r2SCAN+rVV10 predicts that MgSrAsF in P4/nmm has a bulk modulus of 55 GPa.
DFT (PBEsol) gives TiAlFeSrN2 in P21/m a volume of 14.2 Å³ per atom.
DFT (r2SCAN) predicts that Y2Sr3P4 in I4/mmm has a formation energy of -1.32 eV per atom.
derived from the RPA on the spins' coupling (on r2SCAN+U's orbitals) gives Fe3NiO5F in P21 a lead of the best antiparallel order over parallel spins by the RPA of 198 meV per magnetic atom.